First-principles data

[GGA-PBEsol] MgLi2TiSe4 [I-4, No. 82]: bulk modulus B0 = 33 GPa
[PET-OMAD-S (machine-learned potential)] K2HgGeSe4 [I-42m, No. 121]: bulk modulus B0 = 22 GPa
[rVV10] Ti2SSeTe2 [P3m1, No. 156]: bulk modulus B0 = 33 GPa
[EAM (force field)] PtNi2Co3 [P4/mmm, No. 123]: bulk modulus B0 = 183 GPa
[PET-OMAD-S+D3(BJ) (machine-learned potential)] CdTiSO6 [P312, No. 149]: bulk modulus B0 = 147 GPa
[rigid-ion Morse (force field)] LiNbO3-type magnesium metasilicate: bulk modulus B0 = 208 GPa; vs lab value: MgSiO3 (akimotoite): bulk modulus = 212 GPa (adiabatic)
[GGA-PBEsol] Ag2AuIn [P4/mmm, No. 123]: bulk modulus B0 = 115 GPa
[AM05] Li2BaSrSb2 [P-3m1]: bulk modulus B0 = 33 GPa
[r²SCAN] Gd3ScC [Pm-3m, No. 221]: bulk modulus B0 = 63 GPa
[GGA-PBEsol] cubic perovskite caesium magnesium chloride [Pm-3m, No. 221]: bulk modulus B0 = 36 GPa
[rVV10] Nb4Se7S [R3m]: bulk modulus B0 = 46 GPa
[GGA-PBEsol] VMo3 [Fm-3m]: bulk modulus B0 = 263 GPa
[GGA-PBEsol] NaGaGeSeS3 [P1, No. 1]: bulk modulus B0 = 24 GPa
[GGA-PBEsol] CsGaF4 [P4/mmm, No. 123]: bulk modulus B0 = 57 GPa
[GGA-PBEsol] niobium trialuminide [Pm-3m, No. 221]: bulk modulus B0 = 130 GPa
[SevenNet-0 (machine-learned potential)] ScZn2BiO6 [R3]: bulk modulus B0 = 147 GPa